First-principles data

| Formula | Space group | Case | Functional | Result |
|---|---|---|---|---|
| MgO | - | pair made of a N dopant on an O site and a Li dopant on a Mg site | DFT-HSE06 | transition level above valence band (+3/0) 1.25 eV; transition level below conduction band (+3/0) 5.29 eV; transition level above valence band (0/-1) 1.71 eV; transition level below conduction band (0/-1) 4.83 eV; transition level above valence band (-1/-2) 3.38 eV; transition level below conduction band (-1/-2) 3.16 eV |
| Hf6CN2 | P-31m | (10-11) surface, ending in Hf over N, Hf, Hf and C | DFT-r2SCAN | surface energy 2.38 J/m2 |
| C15 LaMg$_2$(110) surface | Fd$\bar{3}$m | LaMg termination above Mg | DFT-r2SCAN | work function 3.10 eV |
| 4H-SiC | - | pair made of a native C interstitial and a native C interstitial | DFT-HSE06 | binding energy (positive if they attract) (C_i(+1) + C_i(+1) → C_i–C_i(+2)) 3.32 eV; binding energy (positive if they attract) (C_i(0) + C_i(+1) → C_i–C_i(+1)) 4.56 eV; binding energy (positive if they attract) (C_i(0) + C_i(0) → C_i–C_i(0)) 5.38 eV |